ZrO2 (polar orthorhombic Pca2₁) doped with Er on 6.25% of the cation sublattice and charge-balanced by vacancies on 1.56% of O sites (film constrained in plane to the (111) net of the polar phase, biaxially strained by +2%, own lowest-energy orientation, alloy modeled by one Zr30Er2O63 SQS) was studied in HSE06 on r2SCAN+rVV10 geometries (remark: not checked against measurements; 4f levels left out), where its calculated electronic band gap (counting any defect levels) equals 4.91 eV.
Mg on In's site next to S on P's site in zinc-blende InP (space group F-43m) (charge 0, atom: Mg with 3 P at 2.50 Å and 1 S at 2.53 Å, part of the defect) was studied in r2SCAN ΔSCF (remark: such values missed their lab check, which had only other elements; one k-point can split like atoms by about 0.3 eV; the frozen core may make Mg's shifts 10 to 20% too large), where its Mg 2p BE shift referenced to the magnesium-on-indium defect with charge -1 equals 0.69 eV, its initial-state Mg 2p binding-energy shift with respect to the Mg_In defect with charge -1 equals 0.62 eV and its core-hole screening contribution to the Mg 2p binding-energy shift with respect to substitutional Mg_In with charge -1 equals 0.07 eV.